{"compound": "Co2(AsO4)Cl", "space_group": "P4/nmm", "method": "r²SCAN", "magnetic moment per atom [μB per atom]": 0.0}